{"formula": "p(2×2)-O/Pt(111) (0.25 ML, fcc hollow)", "case": "Ru atom (in C10H9Ru; bonded to 10 C, and to Pt of the surface) of the adsorbed product of the step RuCp2 → C10H9Ru* + H* (RuCp2 dissociates at a C-H bond of a ring), coverage 0.94 × 10¹⁴ cm⁻²", "xc": "RPBE ΔSCF on r2SCAN+rVV10 geometries", "remark": "its lab check passed, but had no case like this; the program warned about the relaxation's electronic state; its calibration, in a metal, may not carry over; the product may have lower forms; less sure for a transition metal in a compound", "Ru 3d5/2 binding energy (referenced to the Fermi level, calibrated to one measured line) [eV]": 280.50}
{"formula": "(101) surface of α-cristobalite SiO2 with 4.9 Q³ silanols/nm²", "case": "band of the C-C stretch of CH3 bonded to C (the lower in wavenumber of 2 such; 3 modes per cell) at the reacting site after the step O-H* + Hf(OiPr)4 → O-Hf(OiPr)3* + iPrOH, lateral cell size 1.6 nm²", "xc": "rev-vdW-DF2", "remark": "such values missed their lab check in r2SCAN+rVV10; the product may have lower forms", "harmonic vibrational frequency (intensity-weighted average) [cm^-1]": 818}
{"formula": "a single Ir adatom on monolayer WSe2", "xc": "transition-state theory on PBEsol with r2SCAN+rVV10's prefactor", "remark": "the same calculation in r2SCAN+rVV10 missed its lab check on barriers", "hopping rate per path in the easiest direction at 25 °C [s⁻¹]": 3.1e-08, "hopping rate per path in the easiest direction at 100 °C [s⁻¹]": 0.00044, "hopping rate per path in the easiest direction at 250 °C [s⁻¹]": 24, "hopping rate per path in the easiest direction at 400 °C [s⁻¹]": 10000}
{"formula": "Al3Ni2", "sg": "No. 164", "case": "Fe_Ni center", "xc": "RPBE on r2SCAN geometries", "μ(Fe) [Bohr magnetons]": 0.7}
{"formula": "monoclinic (P21/c) HfO2 with Al on 12.5% of the cation sites and W on 6.25% of the cation sites", "case": "stress-free, one quasi-random Hf26Al4W2O64 cell", "xc": "r2SCAN+rVV10", "mean BEC of Al [e]": 3.40, "mean BEC of Hf [e]": 5.13, "mean BEC of W [e]": 6.32, "mean BEC of O [e]": -2.49}
{"formula": "bare Ir(111) surface", "case": "N atom (bonded to 2 C and Hf, and to Ir of the surface; one of 2 alike) of intact adsorbed HfCp(NMe2)3, coverage 0.98 × 10¹⁴ cm⁻²", "xc": "r2SCAN ΔSCF on r2SCAN+rVV10 geometries", "remark": "its lab check passed, but had no case like this; partly dissociated, with a bond stretched by over 18%", "N 1s binding energy (referenced to the Fermi level, calibrated to one measured line) [eV]": 398.19}
{"formula": "hydroxylated (-111) surface of monoclinic ZrO2 with 4.5 bridging OH groups per nm²", "case": "C atom (bonded to 2 H and 2 C; one of 2 alike) of intact adsorbed BuPO3H2, coverage 0.75 × 10¹⁴ cm⁻²", "xc": "HSE06 ΔSCF on r2SCAN+rVV10 geometries", "remark": "its lab check passed, but had no case like this; at best metastable, as a reacted form is lower", "binding energy Eb of the carbon 1s level with respect to the vacuum level of the surface without adsorbates (calibrated to one measured line) [eV]": 290.17}
{"formula": "Co", "sg": "No. 225", "case": "solute element Al at the (111)-oriented free surface, vicinal (332) face without reconstruction, 11.3 Å terraces separated by close-packed B ledges (triangular microfacets), one ledge-attached Al adatom per 7.3 Å of ledge", "xc": "r2SCAN+rVV10 on rescaled PBEsol geometries", "μ(Al) [Bohr magnetons]": 0.0}